Task: estimate the LDA+SOC result for WMoTe4 (P-6m2) (+1.5% biaxial strain in the (0001) plane) (remark: doubtful).
Answer: m_e* 0.49 m_0

Task: estimate the r2SCAN result for GaIn2N5Sc2 (Cm, #8) ([100]–[010] shear strain: +1.5%).
Answer: m_e* 0.22 m_0

Task: estimate the PBE+D3(BJ) result for cubic BaCl2 (Fm-3m) (+1% uniaxial strain along [001]).
Answer: m_e* 0.35 m_0

Q: What does WC give for NaAlTe2 (I4/mcm)?
A: The m_e* is 0.28 m_0.

Q: What does PBE give for gallium vanadate (GaVO4) (Cmmm, #65)?
A: The m_e* is 0.72 m_0.

Task: estimate the AM05 result for TiGeSi2O8 (P3m1).
Answer: m_e* 4.03 m_0

Q: What does RPBE give for GeSSe (C2, #5) (C2 ordering)?
A: The m_e* is 0.66 m_0.

Task: estimate the r2SCAN result for Br12CdCs4Pb3 (Im-3m, #229).
Answer: m_e* 0.30 m_0

Q: What does TPSS give for orthorhombic MgGeN2 (Pna21) (-2.25% biaxial strain in the (001) plane, other dimensions held)?
A: The m_e* is 0.24 m_0.

Q: What does PBEsol give for natroxalate (CNaO2) (uniaxial strain ε = +1% along [010])?
A: The m_e* is 2.78 m_0.

Q: What does PBE+D3(BJ) give for lithium tetraiodoaluminate (LiAlI4) (I4_1md, #109)?
A: The m_e* is 0.41 m_0.

Q: What does LDA give for Cd3PbSe4 (Cm, #8) (biaxially strained by -2.4% in the (100) plane) (remark: doubtful: the k-points may have missed a band edge, or a crossing of bands)?
A: The m_e* is 0.36 m_0.